Simulation summary

Ba$_3$CdSn$_2$O$_8$ [#6]
functional: DFT (PBEsol)
static dielectric constant: 16

PdAgO$_2$ [#47], -2% biaxial strain parallel to (001)
functional: BEEF-vdW
lowest optical phonon at the zone centre (negative if imaginary): 101.2 cm⁻¹

Rh$_2$CuAl [#123]
functional: DFT (r2SCAN)
resistivity times mean free path, ρλ (in the basal plane): 8.897 10⁻¹⁶ Ω m²
resistivity times mean free path, ρλ (along c): 7.106 10⁻¹⁶ Ω m²

LiCdInSe$_3$ [#8]
functional: DFT (PBEsol)
volume: 26 Å³ per atom